Calculated properties

Formula & Space group & System & Functional & Remark & Result \\
\hline
Ga5Al3N8 & R3m & - & DD-RSH-CAM & - & theoretical E$_g$ (direct) 4.106 eV \\
IrCoAl$_2$ & #225 & - & r2SCAN+rVV10 & - & formation enthalpy -0.79 eV/atom \\
LaYRu$_4$ & #216 & - & SevenNet-0 (machine-learned potential) & - & V/N 18.6 Å^3/atom \\
Ti$_2$NbV$_3$N$_6$ & #146 & - & DFT (PBEsol) & - & bulk modulus B$_0$ 318 GPa \\
SiGeO4 & Cc & +1.6% biaxial strain in the (001) plane & rev-vdW-DF2 & - & theoretical VBM–CBM gap 4.54 eV \\
SrYIr4 & F-43m & - & r2SCAN-L & - & D(E) averaged from about 0.2 eV below to about 0.2 eV above E$_F$ 0.906 states/eV per atom \\
CdHgZn$_2$Se$_4$ & #111 & - & SG4 & - & V/N 25.3 Å^3/atom \\
Ga$_7$Sb$_5$As$_2$ & #160 & at 2 GPa & PBE0+SOC & - & theoretical VBM–CBM gap 0.65 eV \\
HfTa$_2$Zr$_3$N$_6$ & #187 & - & PET-OMat-S (machine-learned potential) & - & second-order elastic constant C$_{44}$ 120.4 GPa; Poisson's ratio (Hill) 0.267; isotropic aggregate V$_P$ 6.622 km s⁻¹; polycrystalline shear wave velocity 3.732 km s⁻¹; Debye temperature (elastic) 547.5 K \\
Cd$_5$S$_2$Se$_3$ & #166 & - & DFT-LDA & - & V/N 20.9 Å^3/atom \\
Cs$_2$NaIrCl$_6$ & #164 & - & DFT (PBEsol) & - & V/N 29.6 Å^3/atom \\
Ca$_2$Y$_2$AgAuTe$_6$ & #38 & - & DFT (r2SCAN) & - & hole effective mass (harmonic mean over directions) 0.401 mₑ; highest Γ-point phonon frequency of the simulation cell 178.9 cm^-1; ΔH$_{mix}$ relative to CaYAgTe$_3$ (Cmcm) and CaYAuTe$_3$ (Cmcm) -0.399 meV/atom \\
Cr$_5$Mn & #65 & - & DFT (PBEsol) & - & degree of spin polarisation around E$_F$ 6.27 % \\
SnMgSe2 & P63mc & +0.8% uniaxial strain along [1-100] & r2SCAN+rVV10 & without LO-TO splitting & maximum zone-center phonon frequency (no LO-TO splitting) 305 cm^-1 \\
CrMn$_2$Pd & #225 & - & PBEsol+DMFT & - & maximum long-time d-shell magnetic moment in the paramagnetic phase 4.280 μB; maximum instantaneous local moment of a d shell 4.377 μB \\
GaInNAs & #31 & - & optB88-vdW & - & V/N 19.4 Å^3/atom \\
Mg$_2$CdHgZnS$_5$ & #8 & - & PBE0+SOC & - & theoretical VBM–CBM gap 3.20 eV \\
Hf$_4$CoAl & #97 & - & DFT (r2SCAN) & - & formation enthalpy -0.18 eV/atom \\
PdPtAgGa & #139 & +2% biaxial strain in the (001) plane & MACE-MPA-0 (machine-learned potential) & - & lowest ω$_{opt}$(Γ) (< 0 if imaginary) 66.02 cm^-1 \\
Cu2Al5 & C2/m & - & hybrid DFT (HSE06) & - & D(E) averaged from about 0.2 eV below to about 0.2 eV above E$_F$ 0.286 states/eV per atom \\
In4Al2AsPSb4 & C2 & - & SevenNet-0+D3(BJ) (machine-learned potential) & - & G$_H$ 14.06 GPa; Young's modulus (Voigt–Reuss–Hill average) 38.53 GPa; highest Γ-point phonon frequency of the simulation cell 335.7 cm^-1; ΔH$_{mix}$ relative to In$_2$AlPSb$_2$ (Imm2) and In$_2$AlAsSb$_2$ (Imm2) 0.388 meV/atom; Poisson's ratio (Hill) 0.370; Vickers hardness (empirical model) 2.123 GPa \\
MgZr$_3$Pt$_2$PdAl$_2$ & #38 & - & DFT (PBEsol) & without LO-TO splitting & maximum zone-center phonon frequency (no LO-TO splitting) 322 cm^-1 \\
Cd$_3$In$_3$Bi$_3$SeS$_2$ & #8 & - & DFT-LDA & - & formation enthalpy -0.23 eV/atom \\
Sn3GeSe4 & Cm & at 1.5 GPa & LC-ωPBE & - & theoretical E$_g$ (direct) 4.816 eV \\